formula, case, functional, length of the indium–oxygen bond to the ligand [angstrom], In–O(hydroxo) bond length [angstrom], shortest In–O(water) distance [angstrom], In–H2O bond length (max) [angstrom]
monocation [In(HCO3)(OH)(H2O)4]⁺ in water solution, "octahedral, singlet, ligand bound by 1 O, protonated at O; ligand, in any protonation state: carbonate", B3LYP-D4/C-PCM with no outer waters, 2.159, 2.049, 2.241, 2.272